amorphous InGaZnO4 with a low mass density of 5.53 g cm⁻³, O atom (neighbours Zn at 1.95 Å (which has 4 O), Zn at 1.95 Å (4 O), Zn at 2.02 Å (4 O), Zn at 2.04 Å (4 O); 3.45 Å from the defect) at an O vacancy (charge 0; the missing O was bonded to 1 In, 1 Ga and 1 Zn; nearest metals Zn at 1.4 Å, Ga at 1.7 Å, In at 1.9 Å, Zn at 2.8 Å and Zn at 3.4 Å) by LAK ΔSCF on r²SCAN geometries (remark: not checked against measurements; a learned potential made the glass) -> XPS chemical shift ΔEb of the O 1s level relative to its mean in the defect-free film -0.02 eV
α-cristobalite SiO2(101) with 4.9 single silanols per nm², O atom (in C8H21HfO4; bonded to H, C and Hf; donating an H bond to O) of reacted Hf(OEt)4 (turned into C8H21HfO4 (with H from the slab, on O)), coverage 0.61 per nm² by PBEsol ΔSCF on r²SCAN+rVV10 geometries (remark: not checked against measurements; other products may be lower) -> core-level O 1s binding-energy shift (relative to O bonded to C and Hf in gaseous Hf(OEt)4) 1.93 eV